{"formula": "La6CuAuGa4", "sg": "I4/mmm", "xc": "PET-OMat-S (machine-learned potential)", "GH [GPa]": 22.34, "Young's modulus (Voigt–Reuss–Hill average) [GPa]": 58.74, "maximum phonon frequency at Γ (simulation cell) [1/cm]": 159.3, "mixing energy relative to La3AuGa2 and La3CuGa2 in the P4/mmm structure [meV atom⁻¹]": 1.699, "Poisson's ratio (Hill)": 0.314, "longitudinal wave velocity of the polycrystalline aggregate [km s⁻¹]": 3.396}
{"formula": "ZrRu2Ge", "sg": "#123", "xc": "PBEsol", "GH [GPa]": 88.55, "Young's modulus (Voigt–Reuss–Hill average) [GPa]": 234.6, "elastic stiffness coefficient c11 [GPa]": 312.8, "elastic stiffness coefficient c12 [GPa]": 174.5, "elastic stiffness coefficient c13 [GPa]": 178.1, "elastic stiffness coefficient c33 [GPa]": 317.5}
{"formula": "Hg3STe2", "sg": "Cc", "xc": "PBEsol", "GH [GPa]": 14.29, "Young's modulus (Voigt–Reuss–Hill average) [GPa]": 38.89, "maximum phonon frequency at Γ (simulation cell) [1/cm]": 246.3, "Poisson's ratio (Hill)": 0.361, "longitudinal wave velocity of the polycrystalline aggregate [km s⁻¹]": 2.885, "shear sound speed (polycrystalline) [km s⁻¹]": 1.345}
{"formula": "GaAl2As2Sb", "sg": "#156", "xc": "PBEsol", "GH [GPa]": 34.87, "Young's modulus (Voigt–Reuss–Hill average) [GPa]": 88.22, "elastic stiffness coefficient c11 [GPa]": 113.4, "elastic stiffness coefficient c12 [GPa]": 39.04, "elastic stiffness coefficient c13 [GPa]": 32.95, "elastic stiffness coefficient c33 [GPa]": 126.2}
{"formula": "ordered Sr0.75Ca0.25Br2", "sg": "#139", "xc": "PBEsol", "GH [GPa]": 10.42, "Young's modulus (Voigt–Reuss–Hill average) [GPa]": 28.26, "elastic stiffness coefficient c11 [GPa]": 66.97, "elastic stiffness coefficient c12 [GPa]": 15.45, "elastic stiffness coefficient c13 [GPa]": 15.37}
{"formula": "Lu2S2Se", "sg": "#71", "xc": "PET-MAD-S 1.6 (machine-learned potential)", "GH [GPa]": 34.56, "Young's modulus (Voigt–Reuss–Hill average) [GPa]": 85.39, "Poisson's ratio (Hill)": 0.236, "longitudinal wave velocity of the polycrystalline aggregate [km s⁻¹]": 3.943, "shear sound speed (polycrystalline) [km s⁻¹]": 2.319, "Debye temperature ΘD from the average sound velocity [K]": 260.0}
{"formula": "BaInZn2Ge", "sg": "#44", "xc": "SevenNet-l3i5 (machine-learned potential)", "GH [GPa]": 10.25, "Young's modulus (Voigt–Reuss–Hill average) [GPa]": 28.24, "Poisson's ratio (Hill)": 0.377, "longitudinal wave velocity of the polycrystalline aggregate [km s⁻¹]": 2.887, "shear sound speed (polycrystalline) [km s⁻¹]": 1.283, "Debye temperature ΘD from the average sound velocity [K]": 148.8}
{"formula": "δ-tungsten mononitride", "sg": "#187", "xc": "PET-OMAD-S (machine-learned potential)", "GH [GPa]": 116.8, "Young's modulus (Voigt–Reuss–Hill average) [GPa]": 316.3, "elastic stiffness coefficient c11 [GPa]": 554.3, "elastic stiffness coefficient c12 [GPa]": 214.3, "elastic stiffness coefficient c13 [GPa]": 286.3, "elastic stiffness coefficient c33 [GPa]": 571.2, "measured": "WN (phase not stated): Young's modulus 390 GPa (single crystal)"}
{"formula": "CdHgZn4Se6", "sg": "#156", "xc": "PBEsol", "GH [GPa]": 21.52, "Young's modulus (Voigt–Reuss–Hill average) [GPa]": 57.52, "elastic stiffness coefficient c11 [GPa]": 85.94, "elastic stiffness coefficient c12 [GPa]": 44.77, "elastic stiffness coefficient c13 [GPa]": 38.74}
{"formula": "YScCu2O2Te2", "sg": "#99", "xc": "PBEsol", "GH [GPa]": 31.00, "Young's modulus (Voigt–Reuss–Hill average) [GPa]": 83.09, "elastic stiffness coefficient c11 [GPa]": 174.2, "elastic stiffness coefficient c12 [GPa]": 50.56, "elastic stiffness coefficient c13 [GPa]": 54.94}
{"formula": "CsNaCdTe2", "sg": "I-4m2", "xc": "PET-OMAD-S (machine-learned potential)", "GH [GPa]": 9.87, "Young's modulus (Voigt–Reuss–Hill average) [GPa]": 24.91, "elastic stiffness coefficient c11 [GPa]": 36.47, "elastic stiffness coefficient c12 [GPa]": 9.70, "elastic stiffness coefficient c13 [GPa]": 10.21, "elastic stiffness coefficient c33 [GPa]": 25.74}
{"formula": "HgIn2SnI4", "sg": "#12", "xc": "MACE-MPA-0 (machine-learned potential)", "GH [GPa]": 5.34, "Young's modulus (Voigt–Reuss–Hill average) [GPa]": 13.56, "maximum phonon frequency at Γ (simulation cell) [1/cm]": 99.57, "Poisson's ratio (Hill)": 0.269, "longitudinal wave velocity of the polycrystalline aggregate [km s⁻¹]": 1.775, "shear sound speed (polycrystalline) [km s⁻¹]": 0.998}
{"formula": "Cd2Sn2BiAs3", "sg": "#5", "xc": "r²SCAN", "GH [GPa]": 21.65, "Young's modulus (Voigt–Reuss–Hill average) [GPa]": 56.51, "Poisson's ratio (Hill)": 0.305, "longitudinal wave velocity of the polycrystalline aggregate [km s⁻¹]": 3.561, "shear sound speed (polycrystalline) [km s⁻¹]": 1.885, "Debye temperature ΘD from the average sound velocity [K]": 200.7}
{"formula": "VNi2Zn", "sg": "#123", "xc": "PET-OMat-S (machine-learned potential)", "GH [GPa]": 75.65, "Young's modulus (Voigt–Reuss–Hill average) [GPa]": 197.4, "elastic stiffness coefficient c11 [GPa]": 281.4, "elastic stiffness coefficient c12 [GPa]": 91.90, "elastic stiffness coefficient c13 [GPa]": 132.9, "elastic stiffness coefficient c33 [GPa]": 237.6}
{"formula": "NaGeCl3", "sg": "#161", "xc": "PET-OMat-S (machine-learned potential)", "GH [GPa]": 3.11, "Young's modulus (Voigt–Reuss–Hill average) [GPa]": 7.16, "elastic stiffness coefficient c11 [GPa]": 8.15, "elastic stiffness coefficient c12 [GPa]": 2.85, "elastic stiffness coefficient c13 [GPa]": 0.68, "elastic stiffness coefficient c33 [GPa]": 6.75}
{"formula": "Cs2Rb2BeP2", "sg": "R-3m", "xc": "PET-OMAD-S (machine-learned potential)", "GH [GPa]": 4.33, "Young's modulus (Voigt–Reuss–Hill average) [GPa]": 11.89, "elastic stiffness coefficient c11 [GPa]": 23.94, "elastic stiffness coefficient c12 [GPa]": 11.92, "elastic stiffness coefficient c13 [GPa]": 8.10, "elastic stiffness coefficient c33 [GPa]": 35.54}
{"formula": "ordered Hf0.75Zr0.25B", "sg": "#8", "xc": "MACE-MPA-0 (machine-learned potential)", "GH [GPa]": 124.3, "Young's modulus (Voigt–Reuss–Hill average) [GPa]": 300.6, "maximum phonon frequency at Γ (simulation cell) [1/cm]": 514.2, "mixing energy relative to HfB and ZrB in the Cmcm structure [meV atom⁻¹]": 3.544, "Poisson's ratio (Hill)": 0.209, "longitudinal wave velocity of the polycrystalline aggregate [km s⁻¹]": 5.601}
{"formula": "Ta3Ti3N4", "sg": "#99", "xc": "PET-OMat-S (machine-learned potential)", "GH [GPa]": 104.9, "Young's modulus (Voigt–Reuss–Hill average) [GPa]": 274.3, "elastic stiffness coefficient c11 [GPa]": 409.2, "elastic stiffness coefficient c12 [GPa]": 207.9, "elastic stiffness coefficient c13 [GPa]": 165.4, "elastic stiffness coefficient c33 [GPa]": 291.5}
{"formula": "Sc3SiN", "sg": "P4/mbm", "xc": "MACE-MPA-0 (machine-learned potential)", "GH [GPa]": 69.36, "Young's modulus (Voigt–Reuss–Hill average) [GPa]": 173.6, "elastic stiffness coefficient c11 [GPa]": 208.6, "elastic stiffness coefficient c12 [GPa]": 58.21, "elastic stiffness coefficient c13 [GPa]": 78.64, "elastic stiffness coefficient c33 [GPa]": 200.0}
{"formula": "gallium antimonate", "sg": "#13", "xc": "PBEsol", "GH [GPa]": 94.64, "Young's modulus (Voigt–Reuss–Hill average) [GPa]": 244.3, "maximum phonon frequency at Γ (simulation cell) [1/cm]": 749.6, "Poisson's ratio (Hill)": 0.291, "longitudinal wave velocity of the polycrystalline aggregate [km s⁻¹]": 6.952, "shear sound speed (polycrystalline) [km s⁻¹]": 3.775}
{"formula": "CaNiGa6", "sg": "#123", "xc": "MACE-MPA-0 (machine-learned potential)", "GH [GPa]": 30.23, "Young's modulus (Voigt–Reuss–Hill average) [GPa]": 77.54, "elastic stiffness coefficient c11 [GPa]": 100.8, "elastic stiffness coefficient c12 [GPa]": 28.99, "elastic stiffness coefficient c13 [GPa]": 42.66, "elastic stiffness coefficient c33 [GPa]": 107.2}
{"formula": "AlAsSiS", "sg": "#156", "xc": "PET-MAD-S 1.6+D3(BJ) (machine-learned potential)", "GH [GPa]": 23.35, "Young's modulus (Voigt–Reuss–Hill average) [GPa]": 58.07, "elastic stiffness coefficient c11 [GPa]": 129.9, "elastic stiffness coefficient c12 [GPa]": 32.53, "elastic stiffness coefficient c13 [GPa]": 14.40, "elastic stiffness coefficient c33 [GPa]": 33.47}
{"formula": "BaAu2O2", "sg": "#141", "xc": "PET-OMat-S (machine-learned potential)", "GH [GPa]": 21.77, "Young's modulus (Voigt–Reuss–Hill average) [GPa]": 58.20, "elastic stiffness coefficient c11 [GPa]": 78.72, "elastic stiffness coefficient c12 [GPa]": 31.25, "elastic stiffness coefficient c13 [GPa]": 53.48, "elastic stiffness coefficient c33 [GPa]": 141.5}
{"formula": "ordered HgS0.8Se0.2", "sg": "#160", "xc": "MACE-MPA-0 (machine-learned potential)", "GH [GPa]": 14.28, "Young's modulus (Voigt–Reuss–Hill average) [GPa]": 38.82, "elastic stiffness coefficient c11 [GPa]": 70.56, "elastic stiffness coefficient c12 [GPa]": 35.54, "elastic stiffness coefficient c13 [GPa]": 30.94, "elastic stiffness coefficient c33 [GPa]": 79.07}
{"formula": "ScAlGe", "sg": "#189", "xc": "PET-OMat-S (machine-learned potential)", "GH [GPa]": 42.02, "Young's modulus (Voigt–Reuss–Hill average) [GPa]": 107.8, "elastic stiffness coefficient c11 [GPa]": 147.3, "elastic stiffness coefficient c12 [GPa]": 66.63, "elastic stiffness coefficient c13 [GPa]": 47.66, "elastic stiffness coefficient c33 [GPa]": 130.4}
{"formula": "Y3SbSe2", "sg": "#71", "xc": "MACE-MPA-0 (machine-learned potential)", "GH [GPa]": 35.07, "Young's modulus (Voigt–Reuss–Hill average) [GPa]": 89.29, "Poisson's ratio (Hill)": 0.273, "longitudinal wave velocity of the polycrystalline aggregate [km s⁻¹]": 4.391, "shear sound speed (polycrystalline) [km s⁻¹]": 2.454, "Debye temperature ΘD from the average sound velocity [K]": 274.6}
{"formula": "Cd2Zn3Se3TeS", "sg": "#8", "xc": "PBEsol", "GH [GPa]": 22.20, "Young's modulus (Voigt–Reuss–Hill average) [GPa]": 58.95, "Poisson's ratio (Hill)": 0.328, "longitudinal wave velocity of the polycrystalline aggregate [km s⁻¹]": 3.977, "shear sound speed (polycrystalline) [km s⁻¹]": 2.013}
{"formula": "CaGeSeO6", "sg": "#149", "xc": "PBEsol", "GH [GPa]": 64.12, "Young's modulus (Voigt–Reuss–Hill average) [GPa]": 163.6, "elastic stiffness coefficient c11 [GPa]": 287.8, "elastic stiffness coefficient c12 [GPa]": 117.2, "elastic stiffness coefficient c13 [GPa]": 56.47}
{"formula": "NaIn3P2Se2", "sg": "#115", "xc": "MACE-MPA-0 (machine-learned potential)", "GH [GPa]": 7.23, "Young's modulus (Voigt–Reuss–Hill average) [GPa]": 20.40, "elastic stiffness coefficient c11 [GPa]": 72.52, "elastic stiffness coefficient c12 [GPa]": 18.86, "elastic stiffness coefficient c13 [GPa]": 30.30, "elastic stiffness coefficient c33 [GPa]": 45.49}
{"formula": "Sc2ZrIn", "sg": "#47", "xc": "PET-OMat-S (machine-learned potential)", "GH [GPa]": 29.76, "Young's modulus (Voigt–Reuss–Hill average) [GPa]": 77.42, "Poisson's ratio (Hill)": 0.301, "longitudinal wave velocity of the polycrystalline aggregate [km s⁻¹]": 4.439, "shear sound speed (polycrystalline) [km s⁻¹]": 2.370, "Debye temperature ΘD from the average sound velocity [K]": 276.4}
{"formula": "LiCu2BiS4", "sg": "#121", "xc": "HSE06", "GH [GPa]": 21.65, "Young's modulus (Voigt–Reuss–Hill average) [GPa]": 56.85, "elastic stiffness coefficient c11 [GPa]": 64.17, "elastic stiffness coefficient c12 [GPa]": 40.26, "elastic stiffness coefficient c13 [GPa]": 43.43, "elastic stiffness coefficient c33 [GPa]": 75.59}
{"formula": "V2Pd2C", "sg": "#166", "xc": "PET-OMat-S (machine-learned potential)", "GH [GPa]": 82.10, "Young's modulus (Voigt–Reuss–Hill average) [GPa]": 212.9, "elastic stiffness coefficient c11 [GPa]": 304.0, "elastic stiffness coefficient c12 [GPa]": 107.0, "elastic stiffness coefficient c13 [GPa]": 105.4, "elastic stiffness coefficient c33 [GPa]": 327.8}